DFT results

1. Sc2GaN3(010) (space group Immm), 4.5 Å film: SevenNet-0 (machine-learned potential) surface energy 0.9 J/m²
2. MgSiO3 (space group C2/m), (100) surface, 20.7 Å film: HSE06@PBE calculated band gap 5.1 eV; vs experimental value: bulk MgSiO3 (enstatite, Pbca): band gap 8.8 eV (300 K, normal-incidence specular reflectance)